Calculated properties

Cu2K3S3 [P-62m] by r²SCAN => phonon-limited resistivity at 300 K along the best direction in r2SCAN 45.16 μΩ cm, ratio of the highest to the lowest resistivity by direction in r2SCAN 192.33, phonon-limited resistivity at 77 K by Ziman's formula in r2SCAN 11.05 μΩ cm, rise of the phonon-limited resistivity with temperature at 300 K 0.36 % per K, Drude lifetime of the electrons at 300 K in r2SCAN 11.6 fs, plasma energy in r2SCAN 2.50 eV
Sn4Co4Pa3Th [I-42m] by r²SCAN => phonon-limited resistivity at 300 K along the best direction in r2SCAN 189.56 μΩ cm, ratio of the highest to the lowest resistivity by direction in r2SCAN 1, phonon-limited resistivity at 77 K by Ziman's formula in r2SCAN 41.37 μΩ cm, rise of the phonon-limited resistivity with temperature at 300 K in r2SCAN 0.342 % per K, Drude lifetime of the electrons at 300 K in r2SCAN 6.7 fs, plasma energy in r2SCAN 1.97 eV
Al2Zn2Sr [I4/mmm] by r²SCAN => phonon-limited resistivity at 300 K along the best direction in r2SCAN 9.65 μΩ cm, ratio of the highest to the lowest resistivity by direction in r2SCAN 1.3, phonon-limited resistivity at 77 K by Ziman's formula in r2SCAN 1.48 μΩ cm, rise of the phonon-limited resistivity with temperature at 300 K in r2SCAN 0.37 % per K, Drude lifetime of the electrons at 300 K in r2SCAN 12.9 fs, plasma energy in r2SCAN 6.02 eV
LiMgIrAl [P4/nmm] by r²SCAN => phonon-limited resistivity at 300 K along the best direction in r2SCAN 7.08 μΩ cm
SnNiSc [Pnma] by r²SCAN => phonon-limited resistivity at 300 K along the best direction in r2SCAN 22.90 μΩ cm, ratio of the highest to the lowest resistivity by direction in r2SCAN 1.8, phonon-limited resistivity at 77 K by Ziman's formula in r2SCAN 5.69 μΩ cm, rise of the phonon-limited resistivity with temperature at 300 K in r2SCAN 0.355 % per K, Drude lifetime of the electrons at 300 K in r2SCAN 11.8 fs, plasma energy in r2SCAN 3.61 eV
Ni2YP2 [I4/mmm] by r²SCAN => phonon-limited resistivity at 300 K along the best direction in r2SCAN 13.40 μΩ cm
AuCu3-type Pd3La by r²SCAN => phonon-limited resistivity at 300 K along the best direction in r2SCAN 7.79 μΩ cm, ratio of the highest to the lowest resistivity by direction in r2SCAN 1, phonon-limited resistivity at 77 K by Ziman's formula in r2SCAN 1.54 μΩ cm, rise of the phonon-limited resistivity with temperature at 300 K in r2SCAN 0.35 % per K, Drude lifetime of the electrons at 300 K in r2SCAN 29.5 fs, plasma energy in r2SCAN 4.61 eV
Ca2PdH4 [I4/mmm] by r²SCAN => phonon-limited resistivity at 300 K along the best direction in r2SCAN 14.39 μΩ cm, ratio of the highest to the lowest resistivity by direction in r2SCAN 1.57, phonon-limited resistivity at 77 K by Ziman's formula in r2SCAN 0.88 μΩ cm, rise of the phonon-limited resistivity with temperature at 300 K in r2SCAN 0.60 % per K, Drude lifetime of the electrons at 300 K in r2SCAN 14.0 fs, plasma energy in r2SCAN 4.63 eV